r2SCAN+rVV10 run on α-cristobalite SiO2(101) with 4.9 single silanols per nm², band of the O-H stretch of weakly hydrogen-bonded OH bonded to Hf and Si (one mode per cell) at the reacting site after the step Ge-O-H* + Hf(NMe2)4 → Ge-O-Hf(NMe2)3* + HNMe2 (earlier: GeCl4 binds at O-H and loses Cl as HCl, then H2O replaces the grafted group's Cl with OH, releasing HCl (three times)), 1.6 nm² cell (remark: not checked against measurements; the product may have lower forms) finished: absolute IR intensity A per cell (E-field perpendicular to the surface) = 0.0 km/mol